Task: estimate the DFT-PBEsol result for Ba3Bi2 in R-3, rhombohedral.
Answer: polycrystalline shear modulus in the Voigt-Reuss-Hill approximation 13.87 GPa, aggregate Young's modulus Y (VRH) 35.22 GPa, C11 48.19 GPa, C12 21.88 GPa, C13 12.70 GPa and C33 40.69 GPa

Q: What does PET-MAD-S 1.6+D3(BJ) (machine-learned potential) give for MgSeTe3Zn3 in R3m, rhombohedral?
A: The polycrystalline shear modulus in the Voigt-Reuss-Hill approximation is 21.55 GPa, the aggregate Young's modulus Y (VRH) is 56.46 GPa, the C11 is 85.16 GPa, the C12 is 34.71 GPa, the C13 is 29.09 GPa and the C33 is 88.94 GPa.

Q: What does PET-OMat-S (machine-learned potential) give for NbO2Sr in R-3m, rhombohedral?
A: The polycrystalline shear modulus in the Voigt-Reuss-Hill approximation is 54.35 GPa, the aggregate Young's modulus Y (VRH) is 144.7 GPa, the maximum phonon frequency at Γ (simulation cell) is 427.5 cm^-1, the isotropic Poisson ratio (VRH) is 0.331, the longitudinal wave velocity of the polycrystalline aggregate is 5.693 km/s and the polycrystalline transverse sound velocity is 2.859 km/s.

Q: What does SevenNet-l3i5+D3(BJ) (machine-learned potential) give for AcCsO2 in P63/mmc, hexagonal?
A: The polycrystalline shear modulus in the Voigt-Reuss-Hill approximation is 25.31 GPa, the aggregate Young's modulus Y (VRH) is 66.27 GPa, the C11 is 114.5 GPa, the C12 is 44.20 GPa, the C13 is 26.01 GPa and the C33 is 103.2 GPa.

Q: What does AM05 give for Ga2InSb3 in Imm2, orthorhombic?
A: The polycrystalline shear modulus in the Voigt-Reuss-Hill approximation is 27.72 GPa, the aggregate Young's modulus Y (VRH) is 69.56 GPa, the isotropic Poisson ratio (VRH) is 0.255, the empirical Vickers hardness estimate is 4.186 GPa, the longitudinal wave velocity of the polycrystalline aggregate is 3.908 km/s and the polycrystalline transverse sound velocity is 2.242 km/s.

Q: What does Stillinger-Weber (force field) give for CdSe2Te4Zn5 in P3m1, trigonal?
A: The polycrystalline shear modulus in the Voigt-Reuss-Hill approximation is 25.54 GPa, the aggregate Young's modulus Y (VRH) is 67.06 GPa, the C11 is 94.09 GPa, the C12 is 43.91 GPa, the C13 is 40.07 GPa and the C33 is 100.9 GPa.

Q: What does DFT (LDA) give for AlIn2PSb2 in I-4m2, tetragonal?
A: The polycrystalline shear modulus in the Voigt-Reuss-Hill approximation is 28.43 GPa, the aggregate Young's modulus Y (VRH) is 73.02 GPa, the C11 is 100.0 GPa, the C12 is 25.09 GPa and the C13 is 43.61 GPa.

Task: estimate the MACE-MPA-0 (machine-learned potential) result for AsGaIn5Sb5 in P3m1, trigonal.
Answer: polycrystalline shear modulus in the Voigt-Reuss-Hill approximation 18.54 GPa, aggregate Young's modulus Y (VRH) 48.67 GPa, C11 74.35 GPa, C12 30.96 GPa, C13 25.03 GPa and C33 78.15 GPa

Q: What does MACE-MPA-0 (machine-learned potential) give for AgSr2Zn in P4/mmm, tetragonal?
A: The polycrystalline shear modulus in the Voigt-Reuss-Hill approximation is 16.09 GPa, the aggregate Young's modulus Y (VRH) is 39.74 GPa, the C11 is 45.82 GPa, the C12 is 14.73 GPa, the C13 is 15.03 GPa and the C33 is 43.55 GPa.

Task: estimate the PET-OMat-S (machine-learned potential) result for TiMoPt6 in P4/mmm.
Answer: polycrystalline shear modulus in the Voigt-Reuss-Hill approximation 96.52 GPa, aggregate Young's modulus Y (VRH) 254.4 GPa, C11 324.9 GPa, C12 191.6 GPa, C13 183.4 GPa and C33 328.2 GPa

Task: estimate the PET-MAD-S 1.6 (machine-learned potential) result for HgMg2Se4Zn in R3m, rhombohedral.
Answer: polycrystalline shear modulus in the Voigt-Reuss-Hill approximation 17.52 GPa, aggregate Young's modulus Y (VRH) 46.99 GPa, C11 76.25 GPa, C12 35.81 GPa, C13 34.09 GPa and C33 83.58 GPa

Task: estimate the DFT (LDA) result for Al2Ga2Sb3As in P3m1.
Answer: polycrystalline shear modulus in the Voigt-Reuss-Hill approximation 32.17 GPa, aggregate Young's modulus Y (VRH) 81.74 GPa, C11 106.4 GPa, C12 41.64 GPa, C13 28.38 GPa and C33 125.0 GPa

Q: What does SevenNet-l3i5 (machine-learned potential) give for GaIrNSr2 in P4/mmm, tetragonal?
A: The polycrystalline shear modulus in the Voigt-Reuss-Hill approximation is 28.07 GPa, the aggregate Young's modulus Y (VRH) is 73.61 GPa, the C11 is 84.10 GPa, the C12 is 20.20 GPa, the C13 is 49.50 GPa and the C33 is 294.5 GPa.

Q: What does DFT-PBEsol give for KO3Ta in Cmmm, orthorhombic?
A: The polycrystalline shear modulus in the Voigt-Reuss-Hill approximation is 64.02 GPa, the aggregate Young's modulus Y (VRH) is 167.1 GPa, the isotropic Poisson ratio (VRH) is 0.305, the longitudinal wave velocity of the polycrystalline aggregate is 5.836 km/s and the polycrystalline transverse sound velocity is 3.094 km/s.
When KO3Ta (Pm-3m) is measured, the shear modulus is 124 GPa, the Young's modulus is 316 GPa and the Poisson's ratio is 0.27.

Q: What does DFT-PBEsol give for ordered MoSi0.5Ge1.5 in Cm, monoclinic?
A: The polycrystalline shear modulus in the Voigt-Reuss-Hill approximation is 156.8 GPa, the aggregate Young's modulus Y (VRH) is 368.4 GPa, the Drude plasma energy ħω_p averaged over directions is 2.409 eV, the ρ0λ averaged over transport directions is 45.03 10⁻¹⁶ Ω m², the isotropic Poisson ratio (VRH) is 0.175 and the longitudinal wave velocity of the polycrystalline aggregate is 6.886 km/s.

Q: What does MACE-MPA-0 (machine-learned potential) give for AgPPd in F-43m, cubic?
A: The polycrystalline shear modulus in the Voigt-Reuss-Hill approximation is 21.58 GPa, the aggregate Young's modulus Y (VRH) is 60.27 GPa, the C11 is 143.5 GPa, the C12 is 73.90 GPa, the C44 is 15.52 GPa and the isotropic Poisson ratio (VRH) is 0.397.

Task: estimate the SevenNet-l3i5 (machine-learned potential) result for Sr3Ti2SnO9 in P-3m1.
Answer: polycrystalline shear modulus in the Voigt-Reuss-Hill approximation 92.43 GPa, aggregate Young's modulus Y (VRH) 232.0 GPa, C11 279.8 GPa, C12 96.98 GPa, C13 97.79 GPa and C33 275.0 GPa

Q: What does DFT-PBEsol give for ordered Mg0.75Zn0.25Se in Cmmm, orthorhombic?
A: The polycrystalline shear modulus in the Voigt-Reuss-Hill approximation is 39.05 GPa, the aggregate Young's modulus Y (VRH) is 98.31 GPa, the isotropic Poisson ratio (VRH) is 0.259, the longitudinal wave velocity of the polycrystalline aggregate is 5.018 km/s and the polycrystalline transverse sound velocity is 2.862 km/s.

Task: estimate the DFT-PBEsol result for BaTiAs2O8 in C2/m.
Answer: polycrystalline shear modulus in the Voigt-Reuss-Hill approximation 37.73 GPa, aggregate Young's modulus Y (VRH) 92.15 GPa, isotropic Poisson ratio (VRH) 0.221, longitudinal wave velocity of the polycrystalline aggregate 4.925 km/s and polycrystalline transverse sound velocity 2.947 km/s

Q: What does PET-OMAD-S (machine-learned potential) give for AuGaS2 in R-3m, rhombohedral?
A: The polycrystalline shear modulus in the Voigt-Reuss-Hill approximation is 19.06 GPa, the aggregate Young's modulus Y (VRH) is 52.78 GPa, the C11 is 91.54 GPa, the C12 is 39.48 GPa, the C13 is 52.08 GPa and the C33 is 319.6 GPa.

Q: What does MACE-MPA-0 (machine-learned potential) give for CoGaIrZn in F-43m, cubic?
A: The polycrystalline shear modulus in the Voigt-Reuss-Hill approximation is 67.83 GPa, the aggregate Young's modulus Y (VRH) is 181.9 GPa, the C11 is 244.6 GPa, the C12 is 163.7 GPa, the C44 is 95.89 GPa and the isotropic Poisson ratio (VRH) is 0.341.

Task: estimate the PET-OMat-S (machine-learned potential) result for Co3InMg2 in Cmmm, orthorhombic.
Answer: polycrystalline shear modulus in the Voigt-Reuss-Hill approximation 39.22 GPa, aggregate Young's modulus Y (VRH) 104.0 GPa, isotropic Poisson ratio (VRH) 0.325, longitudinal wave velocity of the polycrystalline aggregate 4.807 km/s, polycrystalline transverse sound velocity 2.446 km/s and ΘD (elastic) 335.7 K

Q: What does PET-MAD-S 1.6 (machine-learned potential) give for CaGaIrLa in Amm2, orthorhombic?
A: The polycrystalline shear modulus in the Voigt-Reuss-Hill approximation is 25.35 GPa, the aggregate Young's modulus Y (VRH) is 65.88 GPa, the isotropic Poisson ratio (VRH) is 0.299, the longitudinal wave velocity of the polycrystalline aggregate is 3.469 km/s, the polycrystalline transverse sound velocity is 1.856 km/s and the ΘD (elastic) is 211.4 K.

Q: What does DFT-PBEsol give for BrI2InSn in Cm, monoclinic?
A: The polycrystalline shear modulus in the Voigt-Reuss-Hill approximation is 6.03 GPa, the aggregate Young's modulus Y (VRH) is 15.43 GPa, the maximum phonon frequency at Γ (simulation cell) is 151.2 cm^-1, the energy of mixing ΔE_mix (reference states: InSnI3 and InSnBr3, both in space group C2/m) is 5.821 meV per atom, the isotropic Poisson ratio (VRH) is 0.281 and the longitudinal wave velocity of the polycrystalline aggregate is 1.995 km/s.

Task: estimate the PET-OMAD-S (machine-learned potential) result for CaSe6Sn4Sr in C2/m, monoclinic.
Answer: polycrystalline shear modulus in the Voigt-Reuss-Hill approximation 24.18 GPa, aggregate Young's modulus Y (VRH) 61.72 GPa, maximum phonon frequency at Γ (simulation cell) 191.9 cm^-1, energy of mixing ΔE_mix (reference states: CaSn2Se3 and SrSn2Se3, both in space group Immm) -0.942 meV per atom, isotropic Poisson ratio (VRH) 0.276 and longitudinal wave velocity of the polycrystalline aggregate 3.767 km/s

Q: What does PET-OMat-S (machine-learned potential) give for Zr2TaSi2 in P4/mbm?
A: The polycrystalline shear modulus in the Voigt-Reuss-Hill approximation is 95.63 GPa, the aggregate Young's modulus Y (VRH) is 237.4 GPa, the C11 is 292.6 GPa, the C12 is 93.29 GPa, the C13 is 98.10 GPa and the C33 is 222.5 GPa.

Task: estimate the PET-MAD-S 1.6 (machine-learned potential) result for Al3P2As in I-4m2.
Answer: polycrystalline shear modulus in the Voigt-Reuss-Hill approximation 45.01 GPa, aggregate Young's modulus Y (VRH) 112.5 GPa, C11 143.5 GPa, C12 25.96 GPa, C13 54.85 GPa and C33 115.0 GPa

Q: What does PET-MAD-S 1.6 (machine-learned potential) give for Br2HK in I4/mcm, tetragonal?
A: The polycrystalline shear modulus in the Voigt-Reuss-Hill approximation is 7.99 GPa, the aggregate Young's modulus Y (VRH) is 20.06 GPa, the C11 is 28.94 GPa, the C12 is 13.10 GPa, the C13 is 7.17 GPa and the C33 is 16.96 GPa.

Q: What does DFT-PBEsol give for zinc-blende MgTe?
A: The polycrystalline shear modulus in the Voigt-Reuss-Hill approximation is 11.69 GPa, the aggregate Young's modulus Y (VRH) is 31.67 GPa, the C11 is 45.71 GPa, the C12 is 31.61 GPa, the C44 is 16.40 GPa and the maximum phonon frequency at Γ (simulation cell) is 281.1 cm^-1.

Task: estimate the PET-OMAD-S (machine-learned potential) result for Cd2Hg2SeTe3 in R3m, rhombohedral.
Answer: polycrystalline shear modulus in the Voigt-Reuss-Hill approximation 12.52 GPa, aggregate Young's modulus Y (VRH) 34.16 GPa, C11 62.56 GPa, C12 32.59 GPa, C13 29.95 GPa and C33 67.34 GPa

Task: estimate the DFT (r2SCAN) result for Na4Ni5Pd in Cm (remark: doubtful).
Answer: polycrystalline shear modulus in the Voigt-Reuss-Hill approximation 24.80 GPa, aggregate Young's modulus Y (VRH) 64.62 GPa, maximum phonon frequency at Γ (simulation cell) 314.6 cm^-1, energy of mixing ΔE_mix (reference states: Na2Pd3 and Na2Ni3, both in space group Immm) 0.284 meV per atom, isotropic Poisson ratio (VRH) 0.303 and longitudinal wave velocity of the polycrystalline aggregate 4.368 km/s

Q: What does MACE-MPA-0 (machine-learned potential) give for CoHfZn in Cmcm, orthorhombic?
A: The polycrystalline shear modulus in the Voigt-Reuss-Hill approximation is 71.38 GPa, the aggregate Young's modulus Y (VRH) is 185.4 GPa, the isotropic Poisson ratio (VRH) is 0.299, the longitudinal wave velocity of the polycrystalline aggregate is 4.733 km/s, the polycrystalline transverse sound velocity is 2.536 km/s and the ΘD (elastic) is 341.1 K.